Computed values

Calculations on PbGaAu₄ in R3 (at 12 GPa) with DFT-PBEsol yield a unit-cell parameter a of 5.253 Å, a c-axis lattice parameter of 13.23 Å, a theoretical density of 16.77 g/cm³, a mean NN distance of 2.741 Å, a shortest Ga–X distance (X in the first shell) of 2.721 Å and a maximum first-shell Ga–neighbour separation r_max of 2.721 Å.
With PBE0@PBE, we obtain for AgLiF₄ in P2₁/c (+4.5% uniaxial strain along [100]) a calculated min. direct gap of 4.538 eV.